C-type Y2O3, silicon-fluorine pair (SiY–FO), charge -2, on the Y site with 6 O at 2.25 to 2.33 Å, atom: F with 3 Y at 2.19 to 2.39 Å and 4 O at 2.69 to 2.76 Å, part of the defect by r²SCAN ΔSCF (remark: such values missed their lab check, which had only other elements) => F 1s binding energy minus that of fluorine substituting for oxygen in charge state +1 -2.08 eV, F 1s BE shift due to initial-state effects, relative to the F-on-O defect at q = +1 -1.95 eV, final-state relaxation contribution to the F 1s BE shift (reference: F on the O sublattice at charge +1) -0.13 eV
gas-phase dissociation W(vtms)(CO)4 → W(vtms)(CO)3 + CO, vtms: vinyltrimethylsilane by ωB97M-V//ωB97X-D3(BJ) (remark: not checked against measurements) => D_0 1.45 eV
monoclinic HfO2, barium-barium pair (BaHf–BaHf), charge 0, on the O site with 3 Hf at 2.04 to 2.14 Å by r2SCAN (remark: such values missed their lab check, which had only other elements; the frozen core may make Hf's shifts 10 to 20% too large) => initial-state Hf 4f BE shift vs. the perfect crystal (avg. of 2 atoms, 3.7 Å from defect center) 0.04 eV, initial-state Hf 4f BE shift vs. the perfect crystal (avg. of 2 atoms, 4.0 Å from defect center) -0.07 eV
a-SiOC (9 at.% C, H-free, Si42C10O64 supercell), reaction Si-C + CH3OH → Si-OCH3 + H-C of one molecule with one Si-C bond, at one 1.97 Å bond picked for a low product, with the attacked Si bonded to 3 O and 1 C, and the leaving C to 4 Si at angles of 100°, 110° and 111° to the bond by r²SCAN+rVV10 (remark: this method missed its lab check on reaction energies; the glass is a bond-switching model) => reaction free energy ΔG (T = 25 °C, p = 1 bar for each gas) -2.17 eV, reaction free energy ΔG (T = 400 °C, p = 1 bar for each gas) -1.51 eV, reaction free energy ΔG (T = 900 °C, p = 1 bar for each gas) -0.69 eV
antipolar Pbca-Hf0.5Zr0.5O2 with 12.5% of the host cations replaced by gadolinium and 3.12% of the oxygen sites left vacant to compensate, clamped to the polar phase's (111) plane at -2% biaxial strain, in its own lowest orientation, one quasi-random Hf14Zr14Gd4O62 cell by r2SCAN (remark: not checked against measurements; 4f levels left out) => theoretical band gap E_g (counting any defect levels) 4.34 eV
MoC (P-6m2, no. 187), vacancy-mediated migration of zinc, on C's site, paired with a vacancy of C by r2SCAN (remark: not checked against measurements; activation energies built on it missed their lab check) => barrier to migration parallel to the (001) plane 2.17 eV, upper bound on the 3D migration barrier 4.84 eV, highest saddle-point energy for solute jumps, relative to the most stable solute–vacancy pair 0.94 eV
wurtzite-type AlN with gallium substituted on 4.17% and lanthanum on 4.17% of the cation sites, stress-free, one quasi-random Al44Ga2La2N48 cell, uniform polarization reversal through the layered hexagonal structure by PBEsol (remark: the same calculation in r2SCAN+rVV10 missed its lab check; real films switch at far lower fields) => intrinsic coercive field from the maximum slope of the switching path, forward 29.2 MV/cm, homogeneous-switching coercive field from the path's steepest slope, backward 29.5 MV/cm
Ni solute at the Σ17 (530)[001] symmetrical tilt GB in bcc Mo, one solute atom per 0.87 nm² by RPBE (remark: the same calculation in r2SCAN missed its lab check) => lowest segregation energy, referenced to a substitutional site in bulk Mo (negative values favour segregation) -1.11 eV
gas-phase dissociative ionization e⁻ + AsH2(SMe) → AsH2 + SMe⁺ (rearranged) + 2 e⁻ by ωB97M-V//ωB97X-D3(BJ) (remark: not checked against measurements) => minimum energy thermochemically required for the reaction at 0 K 10.28 eV
Si0.75Ge0.25 biaxially strained to match the underlying Si(001) substrate, Si atom (bonded to 1 H at 1.68 Å, 3 Si at 2.33 to 2.34 Å and 1 Ge at 2.57 Å; bonded to the added H; 7.8 Å into the Si0.75Ge0.25 from the other interface) at interstitial H (charge -1; 7.8 Å into the Si0.75Ge0.25 from the interface) in a stack by HSE06 ΔSCF (remark: atoms' shifts narrowly missed their lab check; one small model of the interface; the frozen core made Si's shifts 12% too large in test molecules) => Si 2p core-level shift (CLS) referenced to the same atom in the defect-free cell -0.42 eV
cubic BN, sulfur-carbon pair (SN–CN), charge +1, spin 1/2, about Cs symmetry, nucleus: C with 4 B at 1.57 to 1.70 Å, part of the defect and with the most spin by PBEsol on HSE06 geometries => carbon-13 contact hyperfine coupling 13.1 MHz, axial component b of the carbon-13 hyperfine tensor (A∥ = a + 2b) 30.6 MHz, spin-up minus spin-down electron count in the atom's Voronoi cell 0.262 electrons
the first intermediate in the aqueous cleavage of the Si-O bond of SiF3-OH by water (helped by H3PO4), 3 further explicit waters, etchant at 1 mol/L, associative path; at this point: adduct by B3LYP-D4/C-PCM => interatomic distance r(Si-O) for the bond to the departing group 1.656 Å
formation of B(CH2)(CH3)2 and OH from B(CH3)3 and a free O atom via gas-phase abstraction by ωB97X-D3(BJ) => length of the new oxygen–hydrogen bond in the second reaction product 0.98 Å, O–H Mayer bond order in the second product (new bond) 0.99, net charge on O in the second product from Hirshfeld population analysis -0.17 e
alpha-quartz SiO2 (P3221), Ge on Si's site next to S on O's site, charge +1, spin 1/2, about C1 symmetry by HSE06 => summed spin population Σρ(Ge) 0.00 electrons, summed spin population Σρ(O) 0.17 electrons, summed spin population Σρ(S) 0.83 electrons, summed spin population Σρ(Si) 0.00 electrons
clean GaN(10-10) surface, ordered monolayer of the carboxylic acid C12H22O2 (R-COOH → RCOO* + H*, R = undec-10-enyl, H* on a surface anion), 2.43 molecules per nm², 2 per cell by rev-vdW-DF2 (remark: not checked against measurements) => reaction energy per molecule relative to the uncoated surface and gas-phase molecules (negative = favorable) -4.11 eV, area-normalised energy of reaction between the uncoated substrate and the vapour (negative when exothermic) -10.0 eV/nm²
polar orthorhombic (Pca21) ZrO2 with Nd on 6.25% of the cation sites and compensating vacancies on 1.56% of the O sites, clamped to the polar phase's (111) plane at +2% biaxial strain, in its own lowest orientation, one quasi-random Zr30Nd2O63 cell by r²SCAN+rVV10 => volume per cation 35.20 Å^3, mean of the two in-plane normal stresses (positive in tension) 5.7 GPa
Ge(111), with one H on each top Ge atom, etch step (*Ge)Ge(OH)3 + H2O(g) + NH3(g) → *GeH + Ge(OH)4(g) + NH3(g) (H2O breaking the last Ge-Ge back bond, with NH3 as the proton's relay; once the site has reacted with 2 H2O), 1.25 nm² cell by RPBE//r²SCAN+rVV10 (remark: not checked against measurements; may include the relief of strain in an etched pit) => reaction energy from separated reactants to separated products -0.56 eV, reaction energy from separated reactants to adsorbed products -0.19 eV, energy required to desorb both gaseous products -0.37 eV
a-InGaZnO4, reaction In-O + H2S → In-SH + H-O of one molecule with one In-O bond, at one 2.19 Å bond picked as typical, with the attacked In bonded to 6 O, and the leaving O to 4 In at angles of 108°, 112° and 139° to the bond by PBE0-D3(BJ) on r²SCAN+rVV10 geometries (remark: a learned potential made the glass) => theoretical E_g (Γ point, unreacted cell without the molecule) 3.42 eV, theoretical Γ-point band gap of the supercell in the pre-reaction complex 2.95 eV
SrTiO3(001) (tetragonal, SrO-terminated), bare before adsorption of 14.9 HCl per nm², removal of one surface atom as SrCl2(g), 1.21 nm² cell by r²SCAN+rVV10 (remark: not checked against measurements; a lower structure may exist; a rebuilt layer, which a real surface needn't reach; an upper bound) => removal energy of the most easily removed site found, with surface species providing any ligands 3.91 eV
amorphous In-Ga-Zn oxide (In:Ga:Zn = 5:1:6), Zn atom (with a share of the trapped electrons; neighbours O at 2.05, 2.13 and 2.17 Å; nearest metal Zn at 2.60 Å; 1.56 Å from the defect) at an O vacancy (charge 0; the missing O was bonded to 4 Zn; nearest metals Zn at 1.5 Å, Zn at 1.6 Å, Zn at 1.7 Å, Zn at 2.9 Å and Zn at 3.2 Å) by r²SCAN ΔSCF (remark: not checked against measurements; a learned potential made the glass) => Zn 2p XPS binding energy shift vs. the mean over Zn atoms in the defect-free film 0.25 eV
β-Ga2O3 (C2/m, no. 12), tellurium substitutional on oxygen (TeO), charge +1, spin 1/2, on the O site with 3 Ga at a mean 1.91 Å, about Cs symmetry, nucleus: Ga with 5 O at 1.90 to 2.14 Å and 1 Te at 2.53 Å, 2.53 Å from the atom with the most spin, mean of 2 alike by HSE06 (remark: this charge is never the stable one; the isotropic part lacks core polarization) => A_iso(⁶⁹Ga) 22.7 MHz, b(⁶⁹Ga) (axial hf term, A∥ = a + 2b) 4.42 MHz
a-In-Ga-O (cation ratio In:Ga = 1:1), Ga atom (bonded to 5 O; 3.43 Å from the defect) at interstitial H (charge -1; as a hydroxyl; nearest metals Ga at 2.4 Å, In at 2.5 Å, In at 2.6 Å, Ga at 3.1 Å and In at 3.2 Å) by LAK on r²SCAN geometries (remark: such values missed their lab check; a learned potential made the glass; metals trap two of the electrons, and in HSE06 such forms are almost never as stable as charge +1; includes a lasting rearrangement of the glass) => ⁷¹Ga NMR quadrupolar coupling parameter C_Q 7.7 MHz
stibnite (Sb2S3), oxygen in an interstitial position (O_i) by r²SCAN+rVV10 with HSE06 band edges (remark: a lower state may be missing) => zero-phonon line energy E_ZPL for capture of an electron by the defect with charge +4 1.01 eV
2H-MoS2 (P63/mmc, no. 194), iron substitutional on molybdenum (FeMo) by HSE06 (remark: less sure for a partly filled d or f shell; a charge may not be stable; this method missed its lab check) => trap depth E_c − E_t (0/1-) 0.62 eV, trap depth E_c − E_t (1-/2-) 0.50 eV
β-Si3N4(0001) with 6.0 NH2 and 6.0 NH per nm², reaction N-H* + Al(OiPr)3 → N-Al(OiPr)2* + iPrOH (first ligand exchange), 1.50 nm² cell by HSE06-D3(BJ)//r²SCAN+rVV10 with a ωB97M-V cluster correction (remark: r2SCAN+rVV10 missed its lab check on barriers; the path ends above the lowest product, and the step's own rise may be far lower) => largest energy rise from any state to any later state along the reaction coordinate, including product desorption 2.27 eV
MgO (Fm-3m, no. 225), niobium substitutional on magnesium (NbMg), charge 0, spin 3/2, about Oh symmetry, nucleus: O with 5 Mg at 2.02 to 2.12 Å and 1 Nb at 2.21 Å, 2.21 Å from the atom with the most spin, mean of 6 alike by PBEsol on HSE06 geometries => ¹⁷O isotropic hyperfine coupling constant 1.06 MHz, axial component of the ¹⁷O hyperfine tensor, (A∥ − A_iso)/2 2.13 MHz, oxygen-17 quadrupole coupling constant (QCC) -0.75 MHz, spin-up minus spin-down electron count in the atom's Voronoi cell 0.111 electrons
diamond cubic Si (Fd-3m), Ge on Si's site next to interstitial N, net spin 0 μB at charge +1 and 1 μB at charge 0 by HSE06 (remark: other motions may carry the capture; such barriers missed their lab check, and real ones can be far lower) => E_b (Marcus), electron capture, q = +1 0.40 eV
HfZrO4 (Pc, no. 7), nitrogen-nitrogen pair (NO–NO), an ordered alloy, in its lowest form at each charge by r2SCAN (remark: not checked against measurements) => relaxation volume ΔV_rel of the +1 charge state, Fermi energy at the valence band edge 5.8 Å^3, relaxation volume ΔV_rel of the +1 charge state, Fermi energy at the conduction band edge 7.9 Å^3
a free-standing (101) film of 6 cation layers cut from tetragonal (P42/nmc) Hf0.5Zr0.5O2, indexed on a 3.6 × 3.6 × 5.2 Å cell, Hf and Zr in alternate planes, with 2 H2O taken up on each face, doped with 1 Ge for Hf per 45 Å² cell, dopants in the middle layers by r²SCAN+rVV10 (remark: not checked against measurements) => mean effective co-ordination number of germanium 4.0, mean germanium bond length ⟨d⟩ 1.809 Å, mean QTAIM charge of Ge 2.46 e, mean change in the vectors of bonds distant from the dopant sites 0.06 Å
clean Ru(0001) surface, band of the rock of CH3 bonded to three Ru (2 modes per cell) at the reacting site after the step NMe2* → NMe* + CH3* (earlier: NMe2 is adsorbed alone), 1.0 nm² cell by rev-vdW-DF2 (remark: not checked against measurements; the product may have lower forms) => infrared intensity per cell for polarization perpendicular to the surface 0.0 km/mol
wurtzite-type GaN with lithium substituted on 8.33% and zirconium on 16.7% of the cation sites, stress-free, one quasi-random Ga36Zr8Li4N48 cell by PBEsol (remark: not checked against measurements) => static dielectric constant perpendicular to c at fixed strain 11.66, low-frequency dielectric constant for E ∥ c, clamped cell 14.31
rhombohedral Bi2Te3, nickel in an interstitial position (Ni_i) by HSE06 (remark: a lower state may be missing; spin-orbit coupling matters here, and is left out; less sure for a partly filled d or f shell; a charge may not be stable; this method missed its lab check) => trap level E_t − E_v (2+/1+) 0.16 eV, trap depth E_c − E_t (2+/1+) 0.71 eV